Simulation summary

| formula | space group | case | method | remark | energy of formation [eV/atom] |
|---|---|---|---|---|---|
| Ba3LaAg4 | R-3m | - | PET-OMAD-S (machine-learned potential) | - | -0.16 |
| AgInSn | F-43m, cubic | - | DFT (PBEsol) | - | 0.14 |
| LaCo2GeSb | P4/nmm | - | DFT (PBEsol) | - | -0.60 |
| SiZrGe2O8 | P-42m | - | revTPSS | doubtful: it includes the strain energy of another functional's geometry | -2.21 |
| TiFePb<sub>2</sub>O<sub>6</sub> | Fm-3m, cubic | - | TM | doubtful: it includes the strain energy of another functional's geometry | -1.83 |
| InGa<sub>3</sub>SbAs<sub>3</sub> | P1, triclinic | - | vdW-DF-cx | doubtful: it includes the strain energy of another functional's geometry | -0.22 |
| Cs2NaLi2Br5 | P1 | P1 order | DFT (PBEsol) | - | -1.76 |
| TaNbTe4 | R3m | - | rVV10 | - | -0.30 |
| YGaH<sub>6</sub> | Fm-3m, cubic | - | SevenNet-0 (machine-learned potential) | - | -0.04 |
| AuCuAgSn | Ama2, orthorhombic | - | PET-OMat-S (machine-learned potential) | - | -0.02 |
| Co<sub>3</sub>Ni<sub>5</sub>B<sub>8</sub> | Cm, monoclinic | - | DFT (r2SCAN) | - | -0.26 |
| Zr<sub>5</sub>FeZn<sub>4</sub> | P4/mmm, tetragonal | - | SevenNet-l3i5 (machine-learned potential) | doubtful: it relaxed to a cell whose proportions differ from the given one's by over 8% | -0.29 |
| U<sub>2</sub>Ir<sub>2</sub>Sn | P4/mbm, tetragonal | - | DFT (PBEsol) | - | -0.41 |
| MnPt<sub>9</sub>Au<sub>2</sub> | P4/mmm, tetragonal | - | PET-OMat-S (machine-learned potential) | - | -0.09 |
| LiSeO<sub>4</sub> | P-1, triclinic | - | DFT (PBEsol) | - | -0.99 |
| Mo<sub>3</sub>VSe<sub>4</sub>Te<sub>4</sub> | Pm, monoclinic | - | rev-vdW-DF2 | - | -0.46 |